Simulation summary

According to r2SCAN meta-GGA, the (100) LaRhAsO surface (P4/nmm) (6.1 Å thick film) has a work function of 3.6 eV.